Computed values

We ran ωB97X-D3(BJ) on the reactant complex of the gas-phase ligand exchange RhCl(PF3)2 + Al(C2H5)3 → Rh(C2H5)(PF3)2 + Al(C2H5)2Cl (singlet) and found that its Al–Cl distance (bond formed in the reaction) is 3.59 Å and its Mayer bond order for the aluminum–chlorine bond established in the course of the reaction is 0.00.